Simulation summary

BaO<sub>2</sub> (I4<sub>1</sub>/amd, No. 141)
functional: GGA-PBEsol
relative total energy (I4/mmm phase taken as zero): 1006 meV/atom

LiCaLuF6 (P3)
functional: PET-MAD-S 1.6 (machine-learned potential)
mean atomic volume: 11 Å3/atom

GaPu (I4/mmm, No. 139)
functional: GGA-PBEsol
net magnetic moment μ: 2.7 μB/atom

Fe<sub>3</sub>SiW<sub>2</sub> (P6<sub>3</sub>/mmc, No. 194), spins parallel
functional: HSE
calculated band gap: 0.0 eV

CLu<sub>3</sub>P (Cmcm, No. 63), on the lattice of Sc3CP
functional: r2SCAN+SOC
density of states within about 0.2 eV of the Fermi energy: 0.593 states/eV per atom

RhScSn (Pnma, No. 62)
functional: GGA-PBEsol
wavenumber of the lowest-lying optical phonon at the Brillouin zone centre (negative if imaginary): 60.54 cm-1

NbPd (P2/m)
functional: MACE-MPA-0 (machine-learned potential)
K<sub>0</sub>: 181 GPa

ZnAsP (R3m)
functional: GGA-PBEsol
ρ: 5.533 g/cc
mean NN distance: 2.501 Å
unit-cell edge length a: 3.437 Å
unit cell dimension c: 15.07 Å
mean bond length between the Zn site and its 12 nearest neighbours: 3.049 Å

O<sub>4</sub>SrW (P2/c, No. 13), -1.5% uniaxial strain along [001]
functional: mBEEF
hole effective mass m<sub>h</sub>* harmonically averaged over directions: 1.918 m_0

Al<sub>2</sub>HfTi<sub>2</sub>Zn<sub>2</sub> (C2/m, No. 12), +1.5% biaxial strain in the (001) plane
functional: HSE
calculated band gap: 0.0 eV

AgIn<sub>6</sub>Ni<sub>2</sub>Pd (Pm, No. 6)
functional: SevenNet-0 (machine-learned potential)
VRH shear modulus G: 13.49 GPa
VRH Young's modulus: 38.27 GPa
VRH Poisson's ratio: 0.418
speed of sound (longitudinal, polycrystalline): 3.370 km s⁻¹
transverse elastic wave velocity in the polycrystal: 1.262 km s⁻¹
θ<sub>D</sub>^el: 157.1 K

NiO<sub>4</sub>Sr<sub>3</sub> (Pm-3m, No. 221)
functional: TASK
remark: not the ground state; doubtful
electron effective mass: 1.44 m_0

AuInGeS4 (I-4)
functional: MACE-MPA-0+D3(BJ) (machine-learned potential)
remark: without LO-TO splitting
highest optical phonon frequency at Γ: 360 cm-1

Cd<sub>7</sub>S<sub>7</sub>SeZn (R3m, No. 160)
functional: SevenNet-l3i5 (machine-learned potential)
stiffness matrix element C44: 13.55 GPa
VRH Poisson's ratio: 0.366
speed of sound (longitudinal, polycrystalline): 4.012 km s⁻¹
transverse elastic wave velocity in the polycrystal: 1.844 km s⁻¹
θ<sub>D</sub>^el: 209.1 K

AgGaGeSe<sub>4</sub> (I-4, No. 82)
functional: DFT-LDA
mean atomic volume: 23 Å3/atom

C14H14N4O4 (P-1), +3% biaxial strain in the (001) plane
functional: HSE06+D3(BJ)
calculated band gap: 3.1 eV

F<sub>2</sub>O<sub>6</sub>Sb<sub>2</sub>Zr (P-3m1, No. 164)
functional: r2SCAN+D3(BJ)
electron effective mass: 0.48 m_0

B<sub>2</sub>Ba<sub>2</sub>MnO<sub>6</sub> (R-3m, No. 166)
functional: GGA-PBEsol
remark: not the ground state
largest single-site spin moment (m<sub>max</sub>): 4.457 μ_B
E<sub>MAE</sub> (easy axis > 0): 0.005 meV/atom
K<sub>MCA</sub> (> 0 for an easy axis): 0.058 MJ/m³
m<sub>L</sub> (most magnetic element): 0.001 μ_B

O<sub>4</sub>Sn<sub>2</sub>Ti (P4<sub>2</sub>/mbc, No. 135)
functional: r²SCAN
mean atomic volume: 15 Å3/atom

GeHfO<sub>8</sub>Si<sub>2</sub> (P3, No. 143), +0.8% biaxial strain in the (0001) plane
functional: HSE06@PBE
calculated min. direct gap: 6.445 eV

Ni<sub>2</sub>O<sub>3</sub>Sr (Cmmm, No. 65)
functional: HSE
largest single-site spin moment (m<sub>max</sub>): 0.001 μ_B

CdCu<sub>2</sub>S<sub>3</sub>SeTi (P1, No. 1)
functional: GGA-PBEsol
E<sub>form</sub>: -0.7 eV atom⁻¹

Pt2Cu3Al5 (P4/mmm)
functional: WC
calculated band gap: 0.0 eV

ε-I<sub>4</sub>Te, +2.4% biaxial strain in the (001) plane, other dimensions held
functional: HSE06+D3
remark: doubtful: the step to a band edge, which was taken from another method's bands, may not hold here
calculated band gap: 2.6 eV